DFT results

Within MACE-MPA-0 (machine-learned potential), tetragonal Zr4Cu3 in I4/mmm is found to have a lowest Γ-point phonon frequency excluding acoustic modes (imaginary reported as negative) of 70.46 cm⁻¹.

Within PBEsol, cubic Rb6BiAsS8 in P-43m is found to have a calculated bandgap of 1.1 eV.

Within rVV10, a sheet of monoclinic SnWMoS6 in Cm (2 layers) (remark: doubtful) is found to have a hole conductivity effective mass (directional harmonic mean) of 0.886 m₀.

Within r2SCAN+rVV10, a neutral Ir vacancy (site 2 of 7) in Fe3Ir13 in Amm2 (32-atom cell) is found to have a mean density of states in a window of roughly ±0.4 eV centred on EF of 0.906 states/eV per atom, a spin polarisation in the vicinity of the Fermi level of 3.63 % and a largest local magnetic moment (spin contribution) of 3.260 Bohr magnetons.

Ge substituting for Ga (site 1 of 2) in BaSrGa2Al2 in P4mm (1 in 8) was studied in r2SCAN, where its a-axis length equals 4.460 angstrom, its ⟨d⟩ from the doped site to its 4 NNs equals 2.736 angstrom and its lattice volume change on a per-atom basis equals -0.251 %.

Within MACE-MPA-0+D3(BJ) (machine-learned potential), the (100) surface of MgAg2SiS4 in I-42m (8.2 Å film) is found to have a surface energy per unit area of 1.1 J/m^2.

Within PBEsol, hexagonal TiZnGa(11-20) surface in P-6m2 (16.7 Å film) is found to have a surface energy per unit area of 1.6 J/m^2.

WCu4Al3 in P4/mmm was studied in HSE06, where its mean density of states in a window of roughly ±0.2 eV centred on EF equals 0.143 states/eV per atom.

orthorhombic Cd2HgO3 in Imm2 was studied in SevenNet-0 (machine-learned potential) (remark: without LO-TO splitting), where its highest Γ-point phonon frequency equals 400 cm⁻¹.

Within PBEsol, Ga substituting for Al (site 1 of 2) in Co2NiCuAl4 in Amm2 (1 in 16) is found to have a mean density of states in a window of roughly ±0.4 eV centred on EF of 0.503 states/eV per atom.

Within AM05, orthorhombic WNiIrCo in Ama2 is found to have a mean density of states in a window of roughly ±0.4 eV centred on EF of 0.891 states/eV per atom, a spin polarisation in the vicinity of the Fermi level of -6.38 % and a largest local magnetic moment (spin contribution) of 0.233 Bohr magnetons.

Within r2SCAN, In incorporated on the Ge sublattice (In_Ge) (site 2 of 2) in orthorhombic Zn3Ga2Ge3N8 in Cmm2 (1 in 6) is found to have an a-axis length of 6.364 angstrom, a b-axis lattice constant of 6.410 angstrom, a c-axis length of 9.243 angstrom, a ⟨d⟩ from the doped site to its 4 NNs of 2.110 angstrom and a lattice volume change on a per-atom basis of 1.936 %.

Within r2SCAN, the (11-20) surface of HNiOCl in P63mc (5.0 Å film) is found to have a surface energy per unit area of 0.6 J/m^2.

Bi incorporated on the Ge sublattice (Bi_Ge) in tetragonal Sc2Ge in P4/nmm (1 in 8) was studied in PBEsol, where its mean density of states in a window of roughly ±0.4 eV centred on EF equals 0.900 states/eV per atom.

Within r2SCAN+rVV10, orthorhombic Y2PdAuAl4 in Amm2 is found to have a calculated bandgap of 0.0 eV.

monoclinic In6P5As(100) surface in C2 (12.5 Å film) was studied in r2SCAN+D3(BJ)-ATM, where its ionization potential equals 5.3 eV.

A neutral Pt interstitial (Pt_i) in orthorhombic PtGaAl4 in Fddd (24-atom cell) was studied in r2SCAN+SOC, where its mean density of states in a window of roughly ±0.4 eV centred on EF equals 0.191 states/eV per atom.

Within PBE0, Ca substituting for Ti in tetragonal SrTiO3 in I4/mcm (1 in 8) (remark: doubtful: the cell isn't fully relaxed) is found to have a calculated HOMO-LUMO gap of 0.000 eV, a total spin magnetic moment of the cell of 2 Bohr magnetons and a largest local magnetic moment (spin contribution) of 0.345 Bohr magnetons.

Within PBEsol+D3, monoclinic NaSbS2(001) surface (11.3 Å film) (remark: doubtful: it includes the strain energy of another functional's geometry) is found to have a surface energy per unit area of 0.4 J/m^2.

Within r2SCAN+rVV10, monoclinic SnGe5(001) surface in P21/m (10.1 Å film, hydrogen-capped) is found to have a calculated minimum direct band gap of 0.243 eV.

monoclinic SnBiSe3(010) surface in P21/m (8.1 Å film) was studied in r2SCAN, where its ionization potential equals 5.2 eV.

Pb incorporated on the Ge sublattice (Pb_Ge) in cubic V6AlGe in Pm-3 (1 in 4) was studied in r2SCAN+rVV10, where its mean density of states in a window of roughly ±0.4 eV centred on EF equals 1.154 states/eV per atom, its spin polarisation in the vicinity of the Fermi level equals -15.72 %, its total spin magnetic moment of the cell equals 9.472 Bohr magnetons and its largest local magnetic moment (spin contribution) equals 0.427 Bohr magnetons.

Within PBEsol, orthorhombic Cs2MgCdSbAs in I212121 is found to have a hole conductivity effective mass (directional harmonic mean) of 0.416 m₀, a modulus of rigidity (Hill average) of 12.86 GPa, a Young's modulus (Voigt–Reuss–Hill average) of 31.59 GPa, a largest normal-mode wavenumber at the simulation cell's Brillouin-zone center of 239.4 cm⁻¹, a mixing energy relative to Cs2MgCdAs2 and Cs2MgCdSb2 in the P-4m2 structure of 9.560 meV/atom and a VRH Poisson's ratio of 0.229.

Neutral antisite Cu on the Pt sublattice (Cu_Pt) in tetragonal Pt2CuGa in I4/mmm (32-atom cell, from the pure elements) was studied in LDA (remark: doubtful: it includes the strain energy of another functional's geometry), where its ΔEf equals 0.8 eV.

orthorhombic ZrCoGa2(001) surface in Cmcm (9.5 Å film) was studied in PBEsol, where its mean density of states in a window of roughly ±0.2 eV centred on EF equals 0.530 states/eV per atom.

Cl incorporated on the Se sublattice (Cl_Se) in orthorhombic W3MoS6Se2 in Imm2 (1 in 4) was studied in r2SCAN+rVV10, where its substitutional energy equals 0.9 eV.

Within HSE06, hexagonal ZrTaAlC in P63mc is found to have an enthalpy of formation of -0.7 eV per atom.

monoclinic Pb6S4SeTe in Cm was studied in r2SCAN+rVV10, where its a-axis length equals 14.79 angstrom, its b-axis lattice constant equals 4.215 angstrom and its c-axis length equals 12.80 angstrom.

The (100) surface of HgZn4S3Se2 in Imm2 (7.9 Å film) was studied in PBEsol, where its electron affinity equals 4.2 eV.

Neutral antisite Sn on the Ga sublattice (Sn_Ga) in hexagonal Zr4GaSnC2 in P-6m2 (32-atom cell) was studied in HISS, where its mean density of states in a window of roughly ±0.4 eV centred on EF equals 0.261 states/eV per atom.

Within TASK, Ni substituting for V in wolframite-type InVO4 in P2/c (1 in 4) is found to have a calculated maximum gap around the Fermi energy of 1.127 eV and a calculated HOMO-LUMO gap of 0.000 eV.

tetragonal Sc2Pd2Sn in P4/mbm was studied in r2SCAN, where its mean density of states in a window of roughly ±0.2 eV centred on EF equals 0.486 states/eV per atom.